DFT results

Task: estimate the PBEsol on rescaled r²SCAN geometries result for a free-standing 0.65 nm thick (112) film of TaP [I4_1md] (6 atomic layers, unlike faces with the top one Ta-terminated, 300 K, current along [11-1]) (remark: not checked against measurements; functionals differ widely on its moments).
Answer: width-normalised ballistic conductance for a chemical potential shift of -0.2 eV 3.41 G₀/nm, width-normalised ballistic conductance for a chemical potential shift of -0.1 eV 3.71 G₀/nm, width-normalised ballistic conductance for a chemical potential shift of +0.1 eV 3.13 G₀/nm and width-normalised ballistic conductance for a chemical potential shift of +0.2 eV 2.98 G₀/nm

Q: What does r²SCAN+rVV10//rev-vdW-DF2 give for CH2CH on Ir(111) with 3.9 preadsorbed CH3C per nm² (1.03 nm² cell) (remark: the same calculation in rev-vdW-DF2 missed its lab check on clean surfaces; an adsorbed state may be short-lived)?
A: The adsorption energy penalty vs. the clean surface (positive = weaker binding) is 0.25 eV.

Q: What does r²SCAN+rVV10 give for SiCl4 on hydroxylated m-HfO2 (-111) with 2.3 on-top OH, 2.3 bridging OH and 2.3 co-adsorbed H2O molecules per nm² (coverage 0.76 per nm², intact) (remark: at best metastable, as a reacted form is lower in r2SCAN+rVV10; a bond of the surface opens)?
A: The shortest Cl-Hf bond length between adsorbate and surface is 2.62 Å, the shortest Si-O bond length between adsorbate and surface is 1.77 Å, the shortest H···Cl hydrogen-bond distance (surface O-H donor) is 2.02 Å and the largest change in Si–Cl bond distance upon adsorption is 0.293 Å.

Q: What does r²SCAN+rVV10 give for the reaction Si-H* + PH3 → Si-PH2* + H2 on H/Si(110) (1 H on each first-layer Si) (1.25 nm² cell)?
A: The H-H separation at the saddle point (bond formed in the reaction) is 1.07 Å, the dTS(P–Si) of the bond formed in the reaction is 2.49 Å, the dTS(Si–H) of the bond cleaved in the reaction is 1.78 Å, the dTS(P–H) of the bond cleaved in the reaction is 1.61 Å and the lower bound on the imaginary frequency of the transition state is 1318 cm-1.

Q: What does DFT-LDA give for wurtzite GaN alloyed with Li and Ta at 8.33% and 8.33% of the cation sites, respectively (stress-free, one quasi-random Ga40Li4Ta4N48 cell) (remark: not checked against measurements)?
A: The kt² is 2.1 %.

Q: What does HSE give for a P monovacancy (V_P) in cubic InP [F-43m] (in its lowest form at each charge)?
A: The lowest eigenvalue of the elastic dipole tensor in charge state -1, with the Fermi level at the VBM (positive for lattice expansion) is -14.5 eV, the P2 (principal elastic dipole components ordered P1 ≤ P2 ≤ P3, positive = expansive), q = -1, EF = E_VBM is -14.5 eV and the largest principal elastic dipole component, q = -1, Fermi level referenced to and set at the VBM (positive sign for lattice dilation) is -2.9 eV.

Task: estimate the r²SCAN ΔSCF on r²SCAN+rVV10 geometries result for a C atom (in CH2O; bonded to 2 H and O, and to Ru of the surface) of the adsorbed product of the step OMe* → H2C=O* + H* (earlier: OMe is adsorbed alone) on bare Ru(0001) surface (coverage 0.99 per nm²) (remark: not checked against measurements; the product may have lower forms).
Answer: core-level C 1s binding-energy shift (relative to C bonded to 3 H and O in gaseous MeOH, after adding the adsorbate-free surface's work function) -3.19 eV, initial-state part of the C 1s shift (relative to C bonded to 3 H and O in gaseous MeOH, after adding the adsorbate-free surface's work function) 0.99 eV and final-state (screening) part of the C 1s shift (relative to C bonded to 3 H and O in gaseous MeOH, after adding the adsorbate-free surface's work function) -4.18 eV

Task: estimate the HSE06 on r²SCAN geometries result for an O atom (bonded to 2 Ga and 1 Zn; 3.63 Å from the defect) at interstitial H (charge -1; as H on metal; nearest metals Ga at 1.6 Å, Ga at 2.4 Å, Zn at 2.5 Å, Zn at 3.0 Å and In at 3.5 Å) in amorphous mixed oxide of indium, gallium and zinc in the atomic proportions 2:2:1 (remark: such values missed their lab check; a learned potential made the glass; usually not the lowest form at this charge; includes a lasting rearrangement of the glass).
Answer: ¹⁷O NMR quadrupolar coupling parameter C_Q 5.22 MHz

Q: What does a collision-limit estimate on PBE0-D3(BJ) give for the gas-phase reaction Ru(C2Me2)(CO)4 → Ru(C2Me2)(CO)3 + CO (C2Me2: 2-butyne) (remark: not checked against measurements)?
A: The upper limit of log10 k∞ (k∞ in s⁻¹) at 200 °C is 8.1, the upper limit of log10 k∞ (k∞ in s⁻¹) at 300 °C is 9.8 and the upper limit of log10 k∞ (k∞ in s⁻¹) at 400 °C is 11.0.

Task: estimate the LAK on r²SCAN geometries result for an O atom (bonded to 2 In, 1 Ga and 1 Zn; 2.99 Å from the defect) at an O vacancy (charge +2; the missing O was bonded to 1 In, 1 Ga and 2 Zn; nearest metals Zn at 2.4 Å, Zn at 2.4 Å, Ga at 2.6 Å, Zn at 3.3 Å and Ga at 3.4 Å) in amorphous In-Ga-Zn oxide (In:Ga:Zn = 1:1:2) (remark: such values missed their lab check; a learned potential made the glass; includes a lasting rearrangement of the glass).
Answer: ¹⁷O NMR quadrupolar coupling parameter C_Q -3.46 MHz

Q: What does r²SCAN+rVV10//rev-vdW-DF2 give for CH3NH adsorbed on the Si-terminated TaSi2(10-12) surface (remark: the same calculation in rev-vdW-DF2 missed its lab check)?
A: The formation energy taking CH4(g), NH3(g) and H2(g) as reference states is -0.40 eV.

Q: What does B3LYP-D4/C-PCM give for the second intermediate species formed when an aqueous OH⁻ ion breaks the germanium–silicon bond of the SiGe model compound GeH(OH)2-SiH3 (3 further explicit waters, etchant at 1 mol/L, associative path; at this point: with the bond broken and a new group on the center)?
A: The Ge(central)–Si(leaving) bond length is 4.223 Å.